Calculated properties

DFT (PBEsol) run on delafossite CuRhO2 (R-3m), uniaxial strain ∥ [1-100]: -1.6% (remark: doubtful) finished: electron effective mass m* = 0.51 m₀
DFT (PBE) run on rhombohedral MgCdS2 (R3m), +1% (0001) biaxial strain finished: electron effective mass m* = 0.19 m₀
vdW-DF-C09 run on orthorhombic WMo3S8 (Imm2), -1% (010) biaxial strain (remark: doubtful) finished: electron effective mass m* = 0.54 m₀
DFT (PBE) run on monoclinic B4AlSbAs4 (Cm), +3% shear deformation between [010] and [001] (remark: doubtful) finished: electron effective mass m* = 0.43 m₀
PBE+SOC run on tetragonal CdInGaSe4 (I-4) finished: electron effective mass m* = 0.12 m₀
DFT (PBE) run on baddeleyite-type titanium dioxide (P21/c) finished: electron effective mass m* = 1.85 m₀; vs observed: TiO2 (anatase, I41/amd): electron mass = 1 m_e (single crystal)
DFT (PBEsol) run on tetragonal NaBiSSe (I41md) finished: electron effective mass m* = 0.11 m₀
PBEsol+D3(BJ) run on Ga2BP3 (Imm2), -1.5% biaxial strain in the (001) plane finished: electron effective mass m* = 0.29 m₀
DFT (PBEsol) run on trigonal La2YLuO6 (P3m1) finished: electron effective mass m* = 1.53 m₀
DFT (PBE) run on monoclinic HfGeSi2O8 (Pm), +1.5% (010) biaxial strain finished: electron effective mass m* = 0.54 m₀
DFT (r2SCAN) run on GaAl2P3 (Imm2) (remark: doubtful) finished: electron effective mass m* = 0.34 m₀
DFT (PBE) run on monoclinic InGa3P4 (Pm) finished: electron effective mass m* = 0.11 m₀